Calculated properties

r2SCAN+rVV10 gives CsThBS4 (space group P2_1/m, monoclinic) a field gradient Vzz (Cs) of 7.42 ×10²¹ V/m², a field gradient's asymmetry (Cs) of 0.27, a quadrupole coupling size (Cs) of 0.615 MHz, a highest NQR line (Cs) of 0.131 MHz, a field gradient Vzz (Th) of -29.7 ×10²¹ V/m² and a field gradient's asymmetry (Th) of 0.65.
DFT (r2SCAN) predicts that Ag3Sc3TiS8 (space group R-3m, rhombohedral) has a field gradient Vzz (Ag) of -2.94 ×10²¹ V/m², a field gradient's asymmetry (Ag) of 0.29, a field gradient Vzz (Sc) of 0.42 ×10²¹ V/m², a field gradient's asymmetry (Sc) of 0.55, a quadrupole coupling size (Sc) of 2.24 MHz and a highest NQR line (Sc) of 0.464 MHz.
DFT (r2SCAN) predicts that BaPd6Sb4 (space group P-6m2, hexagonal) has a field gradient Vzz (Ba) of -3.08 ×10²¹ V/m², a field gradient's asymmetry (Ba) of 0.00, a quadrupole coupling size (Ba) of 17.6 MHz and a highest NQR line (Ba) of 8.80 MHz.
DFT (r2SCAN) gives MnPd4Cu2Te (space group R-3m, rhombohedral) a field gradient Vzz (Mn) of -0.74 ×10²¹ V/m², a field gradient's asymmetry (Mn) of 0.00, a quadrupole coupling size (Mn) of 5.92 MHz, a highest NQR line (Mn) of 1.78 MHz, a field gradient Vzz (Cu) of 1.10 ×10²¹ V/m² and a field gradient's asymmetry (Cu) of 0.00.